B2 Co3 Sc1 (space group P6/mmm, no. 191) was studied in PBEsol, where its shear modulus of elasticity equals 142 GPa and its E equals 357 GPa.

Within r²SCAN+U, Li9 Mo13 O24 (space group C2/m, no. 12) is found to have a shear modulus of elasticity of 43 GPa and an E of 112 GPa.

Within r²SCAN, Hf12 Mo4 N24 Sc7 Zr1 (space group C2, no. 5) is found to have a shear modulus of elasticity of 165 GPa and an E of 409 GPa.

Hf3 N2 Y1 (space group P6₃/mmc, no. 194) was studied in LDA, where its shear modulus of elasticity equals 98 GPa and its E equals 245 GPa.

Within r²SCAN, Ba4Nb14O23 (space group Cmmm) is found to have a shear modulus of elasticity of 98 GPa and an E of 250 GPa.

Al8 Nb3 Ti1 (space group P4/mmm, no. 123) was studied in r²SCAN, where its shear modulus of elasticity equals 93 GPa and its E equals 228 GPa.

InSiS3 (space group R-3) was studied in r²SCAN+rVV10, where its shear modulus of elasticity equals 21 GPa and its E equals 53 GPa.

KNi16Be12HgSe4 (space group P4/mmm) was studied in r²SCAN, where its shear modulus of elasticity equals 41 GPa and its E equals 102 GPa.

As measured, Ge1 Mg2 O4 (spinel, Fd-3m) has a shear modulus of 110 GPa (single crystal, 298 K). Within r²SCAN, Ge1 Mg2 O4 (space group P4₁22, no. 91) is found to have a shear modulus of elasticity of 86 GPa and an E of 220 GPa.

Within PBEsol, Pt1 Sn1 Y1 (space group F4̄3m, no. 216) is found to have a shear modulus of elasticity of 33 GPa and an E of 89 GPa.

Within r²SCAN, ReCoSi (space group Pnma) is found to have a shear modulus of elasticity of 148 GPa and an E of 381 GPa.

Experimentally, Ga2 O3 (β, C2/m) has a shear modulus of 88 GPa (Voigt average from measured single-crystal stiffnesses) and a Young's modulus of 261 GPa (single crystal, nanomechanical resonators). Ga2 O3 (space group Pnma, no. 62) was studied in PBEsol, where its shear modulus of elasticity equals 74 GPa and its E equals 193 GPa.

Ge3 Zn1 Zr5 (space group P6₃/mcm, no. 193) was studied in r²SCAN, where its shear modulus of elasticity equals 73 GPa and its E equals 185 GPa.

O4 Ta1 V1 (space group P4̄2₁m, no. 113) was studied in r²SCAN+rVV10, where its shear modulus of elasticity equals 105 GPa and its E equals 275 GPa.

Within r²SCAN, O14 Ti1 Zn13 (space group P1, no. 1) is found to have a shear modulus of elasticity of 34 GPa and an E of 95 GPa.

B1 Bi2 Hf3 Ti3 (space group P6̄2m, no. 189) was studied in r²SCAN, where its shear modulus of elasticity equals 75 GPa and its E equals 187 GPa.

Within r²SCAN, Sb1 Sn2 Y3 Zr2 (space group P4/nmm, no. 129) is found to have a shear modulus of elasticity of 39 GPa and an E of 98 GPa.

Ag1 K2 Sb1 (space group Cmcm, no. 63) was studied in r²SCAN+rVV10, where its shear modulus of elasticity equals 11 GPa and its E equals 27 GPa.

La4SnO4Cl2 (space group I4/mmm) was studied in r²SCAN+rVV10, where its shear modulus of elasticity equals 37 GPa and its E equals 94 GPa.

Cs8 F1 H7 S4 Se3 (space group Pm, no. 6) was studied in r²SCAN+rVV10, where its shear modulus of elasticity equals 9 GPa and its E equals 23 GPa.

Within r²SCAN, C12 Ge8 Hf3 Nb9 Ti4 (space group R3m, no. 160) is found to have a shear modulus of elasticity of 104 GPa and an E of 264 GPa.

Hf5ZrN5 (space group C2/m) was studied in r²SCAN, where its shear modulus of elasticity equals 142 GPa and its E equals 358 GPa.

Within r²SCAN, Hf5 N6 Na2 (space group R3̄m, no. 166) is found to have a shear modulus of elasticity of 46 GPa and an E of 123 GPa.

Within r²SCAN+U, Al1 Ni1 O7 Tb3 (space group P6₃, no. 173) is found to have a shear modulus of elasticity of 81 GPa and an E of 200 GPa.